According to MACE-MPA-0 (machine-learned potential), the (010) surface of TaMn2B4 in Immm (6.2 Å film) has a surface energy of 3.07 J/m².

At the HSE level, the (010) surface plane of ZnSnCdO3 in No. 11 (thickness t = 6.6 Å) shows a surface energy of 0.54 J/m².

According to vdW-DF-cx, the (110) surface plane of AlIrZrMg in No. 216 (thickness t = 6.8 Å) (remark: doubtful: it includes the strain energy of another functional's geometry) has a surface energy of 1.92 J/m².

At the r²SCAN level, the (010) surface plane of Cd5S3Se2 in No. 8 (thickness t = 4.2 Å) shows a surface energy of 0.35 J/m².

At the r²SCAN level, the (100) surface plane of Zn3Zr2 in No. 43 (thickness t = 9.3 Å) shows a surface energy of 1.84 J/m².

At the r²SCAN level, the (110) surface plane of Pt4Mo in No. 139 (thickness t = 5.8 Å) shows a surface energy of 2.41 J/m².

According to mBEEF, the (100) surface plane of Zn2SiF8 in No. 12 (thickness t = 8.7 Å) (remark: doubtful: it includes the strain energy of another functional's geometry) has a surface energy of 0.57 J/m².

According to GGA-PBEsol, the (001) surface plane of NbRhO4 in No. 13 (thickness t = 5.1 Å) has a surface energy of 1.39 J/m².

At the r²SCAN+D3(BJ) level, the (100) surface of CaBiO2I in I4mm (8.0 Å film) shows a surface energy of 0.73 J/m².

At the HSE12s level, the (001) surface of Pt5PdCu6 in P2/m (6.5 Å film) (remark: doubtful: it includes the strain energy of another functional's geometry) shows a surface energy of 1.39 J/m².

At the LDA level, the (11-20) surface plane of SnPbMgS3 in No. 156 (thickness t = 5.9 Å) (remark: doubtful: it includes the strain energy of another functional's geometry) shows a surface energy of 0.70 J/m².

According to GGA-PBEsol, the (100) surface plane of orthorhombic indium tungstate (thickness t = 13.5 Å) has a surface energy of 0.34 J/m².